formula, space group, case, theory, remark, "electron-wind coefficient K, the wind's effective charge times the resistivity (negative if pushed along the electron flow) (current along the jump) [μΩ cm]"
Al₃Ni₅, Cmmm, "jump of one host Al atom into a neighboring Al vacancy, 3.28 Å hop between equivalent Al 4j sites, jump vector (0, -0.44, 0) in fractional coordinates, a < b", r²SCAN + a wind-force scattering model, this method missed its lab check; its sign is often wrong in transition metals, 113